Computed values

AlCoCu (P6̄2m, no. 189), on the lattice of TiCoAl; DFT-PBEsol; net magnetic moment μ: 0.11 μB/atom
Mn2Ta2CSi2 (I4/mmm); DFT (LDA); net magnetic moment μ: 0.13 μB/atom